formula & system & method & remark & 0 K formation energy E$_f$ relative to bulk rutile (P42/mnm) and H$_2$O(g) [meV per cation] & energy of the parent bulk crystal relative to bulk rutile (P42/mnm) [meV per cation] \\
\hline
unsupported (001) nanosheet of 6 cation layers taken from the Pbcn polymorph of TiO$_2$ (isostructural with α-PbO$_2$) & 4.5 × 5.5 × 4.9 Å cell setting, 2×1 lateral supercell, uptake of 3 H$_2$O per 50 Å² of each surface & PBEsol on r²SCAN+rVV10 geometries & not checked against measurements; these methods wrongly put other TiO2 phases below rutile & -34.4 & -23.0 \\